LDA gives the (001) monoclinic IrAsTe surface (space group No. 14) (film thickness 12.4 Å) an ionization potential (IP) of 4.92 eV.
r²SCAN gives a magnesium atom occupying a copper lattice site ($\mathrm{Mg_{Cu}}$) in orthorhombic CuBiSe$_{2}$ (space group No. 62) (with 12.5% magnesium) a lattice parameter a of 6.554 Å, a lattice constant b of 4.102 Å, a c lattice constant of 15.18 Å, a ⟨d$_{NN}$⟩ (dopant site, 4-fold coordination) of 2.569 Å and an atomic volume change ΔΩ/Ω$_{0}$ of 1.535 %.
HSE gives the (001) cubic Cr$_{4}$SnS$_{8}$ surface (space group No. 216) (film thickness 5.0 Å) an electron affinity χ of 4.77 eV.
HSE gives triclinic ordered MgPbTe0.5S0.5Se (space group P-1) an atomic volume of 25.5 Å³ per atom.
r²SCAN gives tetragonal Ni$_{2}$Cu$_{2}$Al$_{3}$ (space group No. 107) a lattice parameter a of 2.921 Å, a c lattice constant of 19.79 Å, a mass per unit volume of 6.401 g/cm^3, a mean nearest-neighbour (NN) spacing of 2.477 Å and an average distance between Al and its 14 nearest neighbours of 2.674 Å.
LDA predicts that a sulfur atom occupying a selenium lattice site ($\mathrm{S_{Se}}$) (6-fold site) in rhombohedral Bi$_{3}$Se$_{4}$ (space group No. 166) (site fraction 1/16) has a density of states within about 0.4 eV of the Fermi energy of 0.392 states/eV per atom.
r²SCAN gives a neutral vacant magnesium site ($\mathrm{Va_{Mg}}$) (next to 2 Al, 8 Mg and 2 Zn) in monoclinic Mg$_{6}$ZnAl (space group No. 12) (32-atom host supercell) a density of states within about 0.4 eV of the Fermi energy of 0.364 states/eV per atom.
GGA-PBEsol gives cubic Hf$_{2}$FeCu (space group No. 225) (remark: without LO-TO splitting) a maximum zone-center phonon frequency (no LO-TO splitting) of 177 cm⁻¹.
PET-MAD-S 1.6 (machine-learned potential) predicts that rhombohedral BaSrBiAt (space group No. 160) has a VRH shear modulus G of 12.34 GPa, a Hill-averaged Young's modulus of 31.02 GPa, a C11 of 38.70 GPa, a C12 of 13.53 GPa, a C13 of 14.35 GPa and a C33 of 30.65 GPa.
v2-sregTM gives a (101) film of CuInSn (about 11 Å thick ({111} on the underlying cubic axes), with Bi for the outermost In) a computed band gap E$_{g}$ of 0.00 eV.
GGA-PBEsol predicts that tetragonal RbScO$_{2}$ (space group No. 122) has a computed largest spacing between adjacent energy levels near the Fermi level of 3.592 eV and a computed electronic gap between occupied and empty levels of 3.592 eV.
r²SCAN gives triclinic In$_{7}$HgP$_{4}$As$_{4}$ (space group No. 1) (middle pair) a computed largest spacing between adjacent energy levels near the Fermi level of 0.365 eV and a computed electronic gap between occupied and empty levels of 0.000 eV.